Simulation summary

Compound  Method  Zn-Br distance to the leaving ligand in the reactant [Å]  Total Wiberg-Mayer bond order to the leaving ligand  Relaxed force constant of the bond that breaks [N/m]  Bader charge on the leaving ligand in the reactant [e]  Electronic dissociation energy to unrelaxed fragments [kJ/mol]
the gas-phase reaction ZnHBr → ZnH + Br  PBE0-D3(BJ)  2.218  0.44  216  -0.54  417